Relaxed structures from a DFT study of an ordered monolayer of the phosphonic acid C12H27O3P (R-PO(OH)2 → RPO3H* + ½ H2, R = dodecyl) on bare θ-TaN(0001), ending in Ta

They can include metastable forms, forms that only their symmetry keeps from distorting, and reference structures, such as a clean host or a free molecule. Many lattices were held, and may come from another functional. Learned potentials proposed many of the starting structures, and made any amorphous part.

A slab (12 C, 26 H, 9 N, 3 O, 1 P and 12 Ta atoms), relaxed in rev-vdW-DF2 with the first 9 atoms held:
63
Lattice="2.5375 4.395 0 -5.0749 0 0 0 0 48" pbc="T T F"
Ta 0 0 1
Ta -2.538 1.465 1
Ta 0 2.93 1
N -1.692 0 2.44
N 0.846 1.465 2.44
N -1.692 2.93 2.44
Ta 0 0 3.88
Ta -2.538 1.465 3.88
Ta 0 2.93 3.88
N -1.693 0.001 5.328
N 0.847 1.466 5.328
N -1.691 2.929 5.328
Ta -0.001 0.001 6.776
Ta -2.539 1.464 6.785
Ta 0.001 2.93 6.783
N -1.696 0.001 8.207
N 0.847 1.469 8.206
N -1.692 2.927 8.211
Ta -2.529 1.473 9.736
Ta -0.015 2.941 9.716
Ta -2.534 4.39 9.654
O -2.371 1.56 11.905
O -0.176 3.074 11.869
O -2.564 4.163 11.983
H 1.534 3.985 12.128
P -1.63 2.839 12.318
H 0.276 1.726 14.089
C -1.541 2.908 14.124
H -1.155 3.92 14.344
H -2.561 2.852 14.545
H -1.121 0.868 14.75
C -0.612 1.851 14.737
H -3.416 1.075 16.099
C -0.163 2.237 16.148
H 0.326 3.232 16.102
C -4.271 1.24 16.783
H -1.046 2.369 16.803
H -4.767 0.255 16.889
H -3.241 2.679 18.024
H -1.932 0.51 18.075
C -3.74 1.697 18.142
C -2.764 0.71 18.779
H 0.487 1.874 18.831
H -0.732 4.13 18.928
H -1.683 2.168 19.955
H 2.146 4.392 20.049
C -2.193 1.196 20.11
C -1.218 0.212 20.753
H -3.023 1.404 20.813
H 0.807 3.638 20.917
H -0.125 1.676 21.911
H -1.379 3.902 22.045
C -0.643 0.71 22.078
C -2.217 4.121 22.737
H -1.472 0.934 22.776
H -2.733 3.153 22.894
H -3.673 1.183 23.912
C -4.195 0.22 24.071
H 0.148 3.39 24.074
C -0.709 3.616 24.73
H 0.04 0.443 24.756
H -1.223 2.663 24.939
H -0.312 3.998 25.683

A slab (12 C, 26 H, 9 N, 3 O, 1 P and 12 Ta atoms), relaxed in rev-vdW-DF2 with the first 9 atoms held:
63
Lattice="2.5375 4.395 0 -5.0749 0 0 0 0 48" pbc="T T F"
Ta 0 0 1
Ta -2.538 1.465 1
Ta 0 2.93 1
N -1.692 0 2.44
N 0.846 1.465 2.44
N -1.692 2.93 2.44
Ta 0 0 3.88
Ta -2.538 1.465 3.88
Ta 0 2.93 3.88
N 0.845 1.465 5.328
N -1.691 2.932 5.328
N 0.847 4.394 5.328
Ta -2.536 1.466 6.776
Ta 0 2.931 6.782
Ta -2.537 4.394 6.786
N 0.843 1.464 8.211
N -1.689 2.933 8.206
N 0.848 4.393 8.207
Ta 0.003 0.013 9.736
Ta -2.544 1.466 9.655
Ta 0.017 2.923 9.715
O -0.003 0.193 11.903
O 0.208 2.85 11.869
O -2.727 1.323 11.983
H -2.4 0.385 12.125
P 0.733 1.474 12.318
C 0.746 1.586 14.124
H -1.182 2.578 14.069
H -3.633 2.415 14.349
H -3.884 0.666 14.545
C -0.634 1.88 14.729
H -1.233 0.95 14.757
C -0.528 2.487 16.131
H 0.091 3.406 16.073
H -2.438 3.498 16.065
H 0.024 1.798 16.8
C -1.876 2.839 16.756
H -2.489 1.922 16.861
H -3.68 0.056 17.996
H -1.136 0.122 18.037
C -1.749 3.531 18.112
C 1.981 3.89 18.742
H -1.179 2.884 18.807
H 1.383 2.968 18.884
H 0.168 1.152 19.929
H -2.358 1.196 20.014
C -0.423 0.226 20.077
C -1.763 0.58 20.718
H -2.371 4 20.779
H 0.187 4.049 20.875
H -1.04 2.253 21.884
C -1.618 1.322 22.046
H -3.56 2.28 22.019
H -1.01 0.711 22.74
C -2.951 1.663 22.709
H -3.53 0.732 22.867
H -2.223 3.327 23.881
C -2.797 2.395 24.043
H 0.316 3.349 24.05
H -2.184 1.778 24.726
C 0.941 2.722 24.706
H 0.372 1.803 24.921
H 1.079 3.261 25.656

A slab (12 C, 26 H, 9 N, 3 O, 1 P and 12 Ta atoms), relaxed in rev-vdW-DF2 with the first 9 atoms held:
63
Lattice="2.5375 4.395 0 -5.0749 0 0 0 0 48" pbc="T T F"
Ta 0 0 1
Ta -2.538 1.465 1
Ta 0 2.93 1
N -1.692 0 2.44
N 0.846 1.465 2.44
N -1.692 2.93 2.44
Ta 0 0 3.88
Ta -2.538 1.465 3.88
Ta 0 2.93 3.88
N 0.845 1.465 5.328
N -1.69 2.931 5.328
N 0.846 4.393 5.327
Ta 0 0 6.783
Ta -2.537 1.464 6.776
Ta 0.001 2.93 6.786
N 0.845 1.466 8.209
N -1.691 2.933 8.207
N 0.848 4.39 8.208
Ta -2.536 1.463 9.653
Ta 0.004 2.931 9.735
Ta -2.528 4.384 9.716
O 0.167 3.014 11.887
O -2.539 4.177 11.883
O -2.751 1.591 12.029
H -3.416 0.842 12.102
P 1.62 3.046 12.366
C 1.595 3.15 14.169
H -1.511 4.037 14.225
H 0.968 4.036 14.38
H 1.05 2.275 14.568
H -1.545 2.363 14.776
C -2.102 3.318 14.82
H -2.825 0.425 16.233
H -0.285 0.346 16.272
C -2.203 3.821 16.261
H -2.748 3.086 16.885
C -0.85 4.134 16.897
H -0.242 3.209 16.961
H -4.114 1.298 18.203
H -1.581 1.365 18.225
C -3.505 0.376 18.281
C -2.158 0.718 18.915
H -1.532 4.097 18.955
H 0.979 4.188 19.032
H -2.885 2.342 20.143
H -0.354 2.387 20.22
C -2.29 1.416 20.268
C -0.949 1.76 20.913
H -2.875 0.776 20.957
H -0.362 0.831 21.056
H -1.676 3.412 22.106
H 0.846 3.442 22.239
C -1.095 2.479 22.253
H -1.701 1.856 22.939
C 0.238 2.814 22.92
H 0.819 1.882 23.065
H -3.033 0.064 24.114
H -0.495 0.087 24.285
C 0.081 3.526 24.264
H -0.531 2.898 24.938
C 1.416 3.847 24.933
H -3.089 2.926 25.14
H 1.275 4.375 25.889

A slab (24 C, 52 H, 21 N, 6 O, 2 P and 28 Ta atoms), relaxed in rev-vdW-DF2 with the first 21 atoms held:
133
Lattice="-10.1499 2.93 0 -2.5375 -4.395 0 0 0 48" pbc="T T F"
Ta -5.075 -2.93 1
Ta -7.612 -1.465 1
Ta -2.538 -1.465 1
Ta -10.15 0 1
Ta -5.075 0 1
Ta 0 0 1
Ta -7.612 1.465 1
N -6.767 -2.93 2.44
N -1.692 -2.93 2.44
N -9.304 -1.465 2.44
N -4.229 -1.465 2.44
N -6.767 0 2.44
N -1.692 0 2.44
N -9.304 1.465 2.44
Ta -5.075 -2.93 3.88
Ta -7.612 -1.465 3.88
Ta -2.538 -1.465 3.88
Ta -10.15 0 3.88
Ta -5.075 0 3.88
Ta 0 0 3.88
Ta -7.612 1.465 3.88
N -6.76 -2.938 5.334
N -1.696 -2.926 5.33
N -9.305 -1.463 5.316
N -4.229 -1.47 5.337
N -6.761 -0.004 5.323
N -1.696 0.002 5.339
N -9.309 1.471 5.321
Ta -2.544 -4.387 6.784
Ta -5.072 -2.935 6.815
Ta -7.612 -1.471 6.763
Ta -2.541 -1.462 6.8
Ta -10.152 0.007 6.763
Ta -5.069 -0.011 6.793
Ta -7.613 1.467 6.754
N -6.767 -2.94 8.227
N -9.307 -1.456 8.16
N -11.829 0.002 8.217
N -6.766 -0.013 8.186
N -9.307 1.478 8.181
N -4.216 -1.483 8.271
N -1.685 -0.005 8.256
Ta -7.647 -1.458 9.624
Ta -7.62 1.492 9.603
Ta -2.49 -1.488 9.727
Ta -10.132 -0.004 9.659
Ta -5.105 -0.016 9.722
Ta -10.099 2.889 9.718
Ta -5.108 -2.927 9.817
O -6.938 0.086 10.831
O -6.93 -2.867 10.867
O -2.213 -1.58 11.844
O -10.14 2.693 11.939
O -4.627 -2.894 11.99
O -10.13 0.127 12.013
H -3.679 -3.128 12.14
H -10.665 -0.713 12.097
P -4.853 -1.152 12.19
P -10.959 1.486 12.424
H -7.263 -1.628 12.643
H -6.293 0.983 12.992
C -6.416 -1.191 13.19
H -7.832 0.394 13.586
C -6.74 0.239 13.677
H -6.191 -1.865 14.041
H -3.549 -3.646 14.204
C -0.876 -1.409 14.221
H -2.565 -0.059 14.412
H -1.439 -2.294 14.57
H -9.986 1.413 14.582
C -1.503 -0.097 14.717
H -8.852 -1.681 14.787
C -6.304 0.574 15.103
H -5.201 0.491 15.186
H -7.848 2.061 15.378
C -9.284 -2.41 15.501
H -6.723 -0.164 15.814
H -4.002 -2.122 15.918
C -1.353 0.136 16.219
H -5.518 -2.847 16.458
H -0.282 0.063 16.494
C -4.421 -2.879 16.613
H -9.014 0.132 16.58
H -1.872 -0.656 16.793
C -8.921 -2.003 16.928
H -7.821 -2.041 17.053
H -10.527 -0.569 17.175
C -9.424 -0.606 17.298
H -6.794 1.651 17.642
H -4.208 -0.345 17.66
C -4.089 -2.472 18.046
H -2.99 -2.511 18.189
H -5.697 -1.044 18.303
C -4.593 -1.074 18.402
H -9.177 1.954 18.367
C -9.062 -0.179 18.721
H -4.51 -3.211 18.755
H -7.961 -0.209 18.84
H -10.675 1.244 18.981
C -9.572 1.214 19.091
H -6.866 -2.895 19.423
H -9.462 -0.921 19.44
C -4.194 -0.627 19.807
H -3.089 -0.654 19.897
H -5.803 0.791 20.088
H -11.862 -0.619 20.167
C -4.698 0.769 20.169
H -4.572 -1.358 20.547
C -9.192 1.641 20.509
H -8.089 1.618 20.612
H -0.66 0.124 20.794
C -12.243 -1.366 20.891
H -6.965 -1.048 21.203
H -9.576 0.895 21.232
H -5.716 -3.193 21.647
C -4.284 1.218 21.57
H -8.441 -1.771 21.848
C -7.337 -1.787 21.939
H -1.849 -1.716 21.977
C -11.852 -0.94 22.308
H -4.648 0.481 22.313
H -10.749 -0.963 22.4
H -3.323 -2.449 22.647
C -2.221 -2.481 22.68
H -7.116 0.804 22.999
H -9.694 2.709 23.03
C -6.943 -1.344 23.348
H -5.84 -1.354 23.436
H -1.907 -2.187 23.694
C -7.479 0.041 23.708
H -8.581 0.059 23.673
H -7.312 -2.088 24.078
H -7.171 0.348 24.72

A slab (24 C, 52 H, 21 N, 6 O, 2 P and 28 Ta atoms), relaxed in rev-vdW-DF2 with the first 21 atoms held:
133
Lattice="-10.1499 2.93 0 -2.5375 -4.395 0 0 0 48" pbc="T T F"
Ta -5.075 -2.93 1
Ta -7.612 -1.465 1
Ta -2.538 -1.465 1
Ta -10.15 0 1
Ta -5.075 0 1
Ta 0 0 1
Ta -7.612 1.465 1
N -6.767 -2.93 2.44
N -1.692 -2.93 2.44
N -9.304 -1.465 2.44
N -4.229 -1.465 2.44
N -6.767 0 2.44
N -1.692 0 2.44
N -9.304 1.465 2.44
Ta -5.075 -2.93 3.88
Ta -7.612 -1.465 3.88
Ta -2.538 -1.465 3.88
Ta -10.15 0 3.88
Ta -5.075 0 3.88
Ta 0 0 3.88
Ta -7.612 1.465 3.88
N -6.767 -2.932 5.33
N -1.69 -2.927 5.325
N -9.305 -1.466 5.328
N -4.232 -1.466 5.331
N -6.764 0 5.329
N -1.695 0.002 5.326
N -9.302 1.461 5.325
Ta -5.079 -2.928 6.789
Ta -7.612 -1.467 6.782
Ta -2.541 -1.461 6.778
Ta -10.147 -0.002 6.784
Ta -5.075 -0.001 6.793
Ta -7.61 1.462 6.782
Ta -10.148 2.929 6.769
N -6.769 -2.936 8.223
N -1.689 -2.917 8.192
N -9.309 -1.465 8.213
N -4.229 -1.467 8.224
N -6.769 -0.002 8.213
N -1.698 0.004 8.194
N -9.297 1.452 8.198
Ta -2.539 -4.382 9.595
Ta -5.037 -2.956 9.74
Ta -7.614 -1.472 9.667
Ta -2.529 -1.481 9.682
Ta -10.171 0.015 9.749
Ta -5.085 -0.003 9.744
Ta -7.609 1.46 9.713
O -5.111 -3.16 11.931
O -9.982 0.092 11.881
O -4.928 0.089 11.909
O -7.602 1.248 11.856
O -7.836 -1.321 12.044
H -8.493 -2.072 12.145
H -3.415 -2.089 12.101
O -2.77 -1.324 12.064
P -8.535 0.142 12.365
P -3.488 0.11 12.424
H -8.782 2.499 13.736
C -8.56 0.375 14.148
H -6.16 -2.083 14.236
C -3.476 0.154 14.233
H -10.265 1.714 14.281
H -2.417 0.029 14.529
H -7.513 0.33 14.495
C -9.174 1.755 14.455
H -7.673 -2.902 14.632
H -4.025 -0.73 14.609
H -9.116 -0.442 14.64
C -6.58 -2.934 14.804
H -11.55 -0.06 15.389
C -8.874 2.231 15.874
H -2.892 -3.675 16.041
H -7.776 2.221 16.034
C -11.939 -0.758 16.156
H -6.357 -0.593 16.16
C -6.282 -2.742 16.296
H -5.189 -2.814 16.46
H -9.289 1.52 16.615
H -7.879 -1.328 16.672
C -6.781 -1.389 16.805
H -4.197 0.832 16.886
H -1.533 -1.07 17.108
C -11.563 -0.258 17.55
H -10.46 -0.283 17.658
H -3.021 -1.754 17.773
C -1.917 -1.781 17.865
H -6.544 1.074 17.956
C -6.435 -1.065 18.258
H -11.951 -0.964 18.31
H -5.336 -1.113 18.396
H -8.042 0.355 18.555
C -6.939 0.321 18.668
H -4.168 -3.578 18.886
H -6.86 -1.834 18.93
C -1.51 -1.314 19.262
H -10.555 1.587 19.348
H -3.114 0.114 19.539
C -2.009 0.084 19.624
H -9.237 -1.528 19.717
H -1.885 -2.04 20.011
C -6.567 0.738 20.089
H -5.465 0.713 20.204
H -8.187 2.15 20.343
C -9.621 -2.264 20.451
H -4.251 -1.743 20.717
H -6.961 -0.003 20.811
C -4.133 -3.884 21.032
H -3.028 -3.913 21.111
H -5.737 -2.463 21.343
C -4.633 -2.497 21.433
H -9.382 0.314 21.48
H -1.965 -0.236 21.762
C -9.246 -1.814 21.863
H -8.143 -1.827 21.971
H -10.875 -0.406 22.09
C -9.773 -0.422 22.211
H -4.357 0.065 22.567
H -7.091 1.848 22.598
C -4.23 -2.097 22.853
H -3.127 -2.132 22.938
H -5.839 -0.669 23.219
H -9.563 2.176 23.242
C -4.737 -0.711 23.253
H -4.611 -2.853 23.565
C -9.416 0.032 23.627
H -8.316 0.013 23.747
H -0.898 -1.476 23.899
C -9.947 1.427 23.956
H -4.424 -0.441 24.274
H -9.813 -0.7 24.354
H -9.657 1.747 24.968

A slab (24 C, 52 H, 21 N, 6 O, 2 P and 28 Ta atoms), relaxed in rev-vdW-DF2 with the first 21 atoms held:
133
Lattice="-5.0749 5.86 0 -7.6124 -1.465 0 0 0 48" pbc="T T F"
Ta -5.075 0 1
Ta 0 0 1
Ta -7.612 1.465 1
Ta -2.538 1.465 1
Ta -10.15 2.93 1
Ta -5.075 2.93 1
Ta -7.612 4.395 1
N -6.767 0 2.44
N -1.692 0 2.44
N -9.304 1.465 2.44
N -4.229 1.465 2.44
N -6.767 2.93 2.44
N -9.304 4.395 2.44
N -4.229 4.395 2.44
Ta -5.075 0 3.88
Ta 0 0 3.88
Ta -7.612 1.465 3.88
Ta -2.538 1.465 3.88
Ta -10.15 2.93 3.88
Ta -5.075 2.93 3.88
Ta -7.612 4.395 3.88
N -6.768 0 5.33
N -1.692 0.001 5.328
N -9.3 1.461 5.326
N -4.229 1.466 5.328
N -6.767 2.928 5.33
N -9.302 4.399 5.323
N -4.233 4.395 5.322
Ta -7.613 -1.462 6.783
Ta -5.074 0.004 6.782
Ta -7.61 1.461 6.797
Ta -2.537 1.464 6.785
Ta -10.15 2.929 6.762
Ta -5.08 2.928 6.784
Ta -7.608 4.395 6.781
N -6.762 -0.01 8.23
N -1.685 0.008 8.221
N -9.294 1.455 8.203
N -4.226 1.468 8.211
N -6.773 2.922 8.229
N -9.299 4.405 8.186
N -4.242 4.398 8.181
Ta -10.146 2.943 9.577
Ta -5.085 -0.028 9.715
Ta -2.519 1.481 9.729
Ta -5.028 2.943 9.731
Ta -7.656 4.384 9.678
Ta -5.058 5.817 9.72
Ta -7.621 1.463 9.773
H -8.575 2.946 10.7
O -5.115 2.727 11.725
O -5.025 0.159 11.846
O -2.347 1.411 11.841
O -5.326 5.724 11.85
O -7.268 1.371 11.912
O -7.692 4.747 11.984
H -8.658 5.048 12.067
P -5.784 1.45 12.315
P -1.648 0.157 12.378
H -3.5 2.404 13.891
H -4.7 3.667 13.897
C -5.545 1.683 14.101
C -1.676 0.101 14.181
C -4.437 2.715 14.388
H -7.285 -0.654 14.483
H -2.716 0.309 14.495
H -8.505 0.622 14.516
H -6.506 2.019 14.526
H -6.535 4.912 14.455
H -5.314 0.705 14.558
C -8.299 -0.412 14.849
H -9.788 2.242 15.584
H -11.026 3.499 15.627
C -4.186 2.957 15.875
C -10.715 2.55 16.108
C -8.32 -0.483 16.38
H -3.893 2.011 16.374
H -5.126 3.276 16.371
H -6.298 0.229 16.56
H -7.516 1.501 16.62
H -0.495 -0.054 16.709
H -1.72 1.225 16.757
C -7.292 0.476 16.978
H -8.394 3.557 17.285
H -9.632 4.817 17.378
C -10.406 2.801 17.584
C -9.318 3.852 17.823
H -10.099 1.848 18.059
H -11.333 3.11 18.107
H -5.151 1.252 18.427
C -7.174 0.509 18.5
H -6.377 2.514 18.525
H -6.917 -0.498 18.882
C -6.104 1.517 18.924
H -8.148 0.772 18.956
H -6.982 4.803 19.074
H -3.14 0.207 19.184
C -9.005 4.049 19.306
C -7.917 5.084 19.6
H -8.704 3.077 19.744
H -9.933 4.339 19.838
H -3.841 2.388 20.203
H -5.071 3.65 20.314
C -5.857 1.639 20.426
C -4.771 2.67 20.737
H -5.565 0.654 20.838
H -6.796 1.918 20.941
H -0.542 0.119 20.955
H -1.776 1.379 21.065
C -7.643 5.223 21.099
C -1.491 0.384 21.461
H -7.355 4.234 21.505
H -3.511 -0.368 21.614
H -10.061 2.118 21.942
H -11.288 3.384 22.041
C -4.461 2.841 22.224
C -3.369 3.88 22.483
H -4.153 1.867 22.651
H -5.384 3.129 22.764
H -6.821 -0.212 22.874
C -1.25 0.488 22.968
H -8.062 1.053 22.99
C -7.788 0.044 23.339
H -6.043 5.353 23.358
H -2.201 0.749 23.47
H -8.612 3.343 23.692
H -9.832 4.632 23.789
C -10.653 2.617 23.963
C -9.547 3.646 24.193
H -7.633 0.096 24.428
H -2.744 3.113 24.405
H -3.956 4.393 24.5
H -9.326 3.775 25.263

A slab (24 C, 52 H, 21 N, 6 O, 2 P and 28 Ta atoms), relaxed in rev-vdW-DF2 with the first 21 atoms held:
133
Lattice="-10.1499 2.93 0 -2.5375 -4.395 0 0 0 48" pbc="T T F"
Ta -5.075 -2.93 1
Ta -7.612 -1.465 1
Ta -2.538 -1.465 1
Ta -10.15 0 1
Ta -5.075 0 1
Ta 0 0 1
Ta -7.612 1.465 1
N -6.767 -2.93 2.44
N -1.692 -2.93 2.44
N -9.304 -1.465 2.44
N -4.229 -1.465 2.44
N -6.767 0 2.44
N -1.692 0 2.44
N -9.304 1.465 2.44
Ta -5.075 -2.93 3.88
Ta -7.612 -1.465 3.88
Ta -2.538 -1.465 3.88
Ta -10.15 0 3.88
Ta -5.075 0 3.88
Ta 0 0 3.88
Ta -7.612 1.465 3.88
N -6.766 -2.93 5.328
N -1.693 -2.932 5.331
N -9.303 -1.462 5.33
N -4.228 -1.465 5.326
N -6.766 -0.003 5.324
N -1.69 0 5.328
N -9.309 1.465 5.328
Ta -5.073 -2.93 6.781
Ta -7.611 -1.466 6.783
Ta -2.535 -1.464 6.782
Ta -10.153 -0.002 6.787
Ta -5.074 -0.002 6.775
Ta -0.004 -0.001 6.79
Ta -7.613 1.465 6.773
N -6.762 -2.927 8.215
N -1.692 -2.932 8.223
N -9.295 -1.455 8.22
N -4.235 -1.462 8.2
N -6.757 -0.014 8.198
N -1.689 0 8.207
N -9.318 1.461 8.2
Ta -7.622 1.437 9.591
Ta -5.068 -2.921 9.711
Ta -7.58 -1.486 9.742
Ta -2.561 -1.447 9.7
Ta -10.159 0.046 9.749
Ta -5.085 0.009 9.677
Ta -10.122 2.917 9.763
H -9.387 -1.576 10.673
O -2.447 -4.134 11.803
O -2.577 -1.564 11.796
O -10.445 0.199 11.846
O -5.137 -2.898 11.857
O -7.477 -1.762 11.884
O -4.71 0.049 11.973
H -4.022 -0.697 12.077
P -1.768 -2.821 12.289
P -6.58 -2.888 12.373
H -6.621 -0.687 13.975
H -1.573 -0.636 14.028
C -1.868 -2.783 14.083
C -6.676 -2.85 14.172
H -2.943 -2.904 14.305
H -5.175 1.232 14.388
H -11.505 -0.745 14.482
H -3.475 0.777 14.6
C -1.338 -1.481 14.702
C -6.427 -1.444 14.755
H -10.385 1.413 14.761
H -5.363 -1.338 15.04
H -8.385 -1.29 15.629
H -7.321 0.992 15.671
H -4.272 -3.474 15.925
H -3.059 -1.275 15.976
C -7.335 -1.148 15.951
C -1.956 -1.221 16.078
C -7.174 0.268 16.498
C -1.597 0.133 16.689
H -1.685 -2.035 16.779
H -7.16 -1.886 16.758
H -6.134 0.416 16.853
H -3.061 -4.234 16.958
H -9.187 0.456 17.268
H -10.691 -1.651 17.362
H -4.915 -1.771 17.614
H -3.525 0.373 17.626
C -8.149 0.595 17.63
C -2.457 0.483 17.903
C -7.99 2.012 18.18
C -4.767 -2.498 18.437
H -9.48 -2.233 18.511
H -8.015 -0.134 18.453
H -2.283 -0.253 18.713
H -3.714 -2.382 18.755
H -9.983 2.181 19.011
H -11.472 0.079 19.105
H -6.75 -2.282 19.272
H -5.668 0 19.289
C -8.935 2.321 19.341
C -5.699 -2.142 19.595
C -11.303 -0.665 19.909
C -5.519 -0.719 20.119
H -8.774 1.581 20.148
H -10.252 -0.523 20.231
H -5.544 -2.86 20.424
H -4.473 -0.578 20.455
H -3.138 -3.441 20.759
H -2.094 -1.144 20.864
H -7.518 -0.516 20.921
H -6.433 1.769 20.986
C -2.088 -3.299 21.082
C -6.473 -0.378 21.264
C -1.924 -1.895 21.662
C -6.3 1.039 21.808
H -12.069 -1.116 21.881
H -11.025 1.18 21.99
H -6.33 -1.104 22.088
H -5.26 1.17 22.163
H -3.91 -1.764 22.503
H -2.885 0.562 22.633
H -8.306 1.26 22.583
H -9.721 -0.853 22.716
C -2.865 -1.612 22.833
C -7.266 1.374 22.945
C -2.707 -0.205 23.407
C -9.601 -1.615 23.504
H -2.687 -2.359 23.628
H -1.688 -0.047 23.796
H -7.147 0.631 23.755
H -8.587 -1.499 23.92
H -3.415 -0.021 24.23
H -10.321 -1.385 24.306

A slab (24 C, 52 H, 21 N, 6 O, 2 P and 28 Ta atoms), relaxed in rev-vdW-DF2 with the first 21 atoms held:
133
Lattice="-10.1499 2.93 0 -2.5375 -4.395 0 0 0 48" pbc="T T F"
Ta -5.075 -2.93 1
Ta -7.612 -1.465 1
Ta -2.538 -1.465 1
Ta -10.15 0 1
Ta -5.075 0 1
Ta 0 0 1
Ta -7.612 1.465 1
N -6.767 -2.93 2.44
N -1.692 -2.93 2.44
N -9.304 -1.465 2.44
N -4.229 -1.465 2.44
N -6.767 0 2.44
N -1.692 0 2.44
N -9.304 1.465 2.44
Ta -5.075 -2.93 3.88
Ta -7.612 -1.465 3.88
Ta -2.538 -1.465 3.88
Ta -10.15 0 3.88
Ta -5.075 0 3.88
Ta 0 0 3.88
Ta -7.612 1.465 3.88
N -6.768 -2.931 5.33
N -1.692 -2.931 5.329
N -9.301 -1.461 5.326
N -4.23 -1.465 5.33
N -6.763 -0.003 5.326
N -1.694 -0.001 5.328
N -9.307 1.464 5.324
Ta -5.078 -2.931 6.785
Ta -7.609 -1.466 6.786
Ta -2.541 -1.468 6.786
Ta -10.151 0.002 6.783
Ta -5.072 -0.003 6.789
Ta -0.002 -0.001 6.779
Ta -7.61 1.465 6.767
N -6.773 -2.926 8.22
N -1.694 -2.926 8.218
N -9.293 -1.461 8.201
N -4.237 -1.469 8.222
N -6.765 -0.004 8.203
N -1.702 -0.007 8.207
N -9.308 1.464 8.201
Ta -7.58 1.474 9.592
Ta -5.083 -2.944 9.705
Ta -2.545 -1.482 9.734
Ta -10.14 -0.019 9.722
Ta -10.157 2.914 9.679
Ta -7.625 -1.445 9.764
Ta -5.096 0.018 9.757
O -2.846 -4.053 11.787
O -5.126 -2.772 11.785
O -7.348 -1.5 11.842
O -2.249 -1.419 11.817
O -5.142 -0.203 11.793
P -10.802 1.392 11.847
O -10.58 -0.346 11.879
H -3.603 -3.447 12.036
H -11.504 -0.744 12.016
P -5.867 -1.486 12.298
H -8.222 2.082 13.133
C -10.279 1.496 13.612
H -8.388 0.448 13.769
H -3.747 -0.64 13.922
C -8.77 1.479 13.879
H -0.572 -0.501 14.001
C -5.734 -1.488 14.09
H -10.772 0.649 14.122
H -3.752 -2.356 14.313
H -6.303 -0.612 14.446
H -6.241 -2.39 14.479
C -4.264 -1.4 14.536
H -9.086 -1.492 14.818
C -8.477 2.039 15.275
H -11.531 -1.378 15.372
H -6.453 1.289 15.532
C -9.536 -2.144 15.592
H -2.184 -0.106 15.709
C -4.097 -1.056 16.016
H -8.934 1.387 16.045
H -2.067 -1.791 16.23
H -4.66 -0.128 16.238
C -2.63 -0.851 16.399
H -7.433 -0.573 16.611
H -4.549 -1.843 16.65
C -9.337 -1.533 16.98
H -9.908 -0.584 17.041
H -7.299 -2.205 17.278
H -3.053 -3.825 17.448
C -7.881 -1.263 17.351
H -9.79 -2.2 17.74
C -2.421 -0.381 17.837
H -2.993 0.555 18
H -10.533 1.85 18.066
C -0.952 -0.136 18.183
H -5.814 0.29 18.415
H -2.85 -1.121 18.54
C -7.722 -0.677 18.754
H -8.304 0.264 18.822
H -5.688 -1.345 19.073
C -6.271 -0.405 19.147
H -11.519 -0.114 19.2
H -8.18 -1.365 19.492
C -3.281 -3.983 19.594
H -3.849 -3.038 19.705
H -11.397 -1.751 19.852
C -11.964 -0.803 19.945
H -4.208 1.13 20.238
H -1.183 -0.288 20.331
C -6.125 0.172 20.554
H -6.701 1.116 20.623
H -4.097 -0.511 20.881
C -4.675 0.432 20.96
H -9.852 0.71 20.977
H -6.593 -0.518 21.282
C -11.768 -0.231 21.349
H -2.182 -2.211 21.438
H -9.737 -0.933 21.615
C -10.304 0.015 21.712
H -5.121 -2.452 22.07
H -12.219 -0.918 22.091
H -7.638 -2.456 22.449
C -4.527 0.995 22.374
H -2.492 0.301 22.743
C -5.608 -3.155 22.767
H -8.178 1.517 22.771
H -4.996 0.298 23.094
C -10.115 0.574 23.123
H -10.683 1.518 23.217
H -8.072 -0.122 23.446
C -8.649 0.817 23.481
H -5.523 -2.735 23.782
H -10.566 -0.125 23.853
H -8.541 1.239 24.492

A slab (12 C, 26 H, 12 N, 3 O, 1 P and 16 Ta atoms), relaxed in rev-vdW-DF2 with the first 12 atoms held:
70
Lattice="-5.0749 2.93 0 -2.5375 -4.395 0 0 0 48" pbc="T T F"
Ta -2.538 -1.465 1
Ta -5.075 0 1
Ta 0 0 1
Ta -2.538 1.465 1
N -1.692 -2.93 2.44
N -4.229 -1.465 2.44
N -1.692 0 2.44
N -4.229 1.465 2.44
Ta -2.538 -1.465 3.88
Ta -5.075 0 3.88
Ta 0 0 3.88
Ta -2.538 1.465 3.88
N -1.691 -2.927 5.327
N -4.229 -1.468 5.332
N -1.696 -0.001 5.329
N -4.227 1.463 5.327
Ta -2.539 -4.393 6.774
Ta -2.54 -1.463 6.79
Ta -5.072 -0.003 6.779
Ta -2.538 1.462 6.788
N -4.231 -1.474 8.224
N -6.76 0.01 8.195
N -1.701 -0.002 8.208
N -4.229 1.46 8.199
Ta -5.075 2.919 9.609
Ta -5.099 -2.908 9.74
Ta -5.1 0.014 9.676
Ta -2.496 -1.49 9.761
O -5.087 -2.682 11.896
O -2.695 -1.558 11.887
O -4.827 -0.155 12.151
H -4.17 0.6 12.176
P -4.123 -1.609 12.427
H -1.268 0.378 13.689
H -2.298 -3.231 14.161
C -4.022 -1.914 14.2
C -3.373 -3.298 14.411
H -5.052 -1.897 14.601
H -3.453 -1.11 14.697
H -0.905 -1.524 15.209
C -1.023 0.547 15.825
H -4.445 2.077 15.767
C -5.532 2.064 15.98
H -2.104 0.532 16.068
H -3.094 -3.172 16.567
H -5.691 -0.609 16.759
H -4.138 0.039 17.3
C -5.766 1.467 17.367
C -5.225 0.045 17.52
H -1.778 -1.462 17.585
H -5.307 2.12 18.134
H -5.377 -2.624 18.318
H -3.831 -1.966 18.863
C -5.461 -0.542 18.911
C -4.918 -1.961 19.078
H -6.548 -0.538 19.128
H -5.002 0.118 19.671
H -2.529 -0.231 19.888
H -0.985 0.436 20.423
C -5.159 -2.543 20.471
C -2.071 0.437 20.643
H -3.709 1.852 20.682
H -4.705 -1.876 21.23
H -2.173 -2.242 21.449
C -2.3 -0.144 22.039
H -5.719 1.366 22.05
C -1.737 -1.557 22.195
H -3.385 -0.147 22.256
H -1.842 0.526 22.791
H -1.944 -1.971 23.195
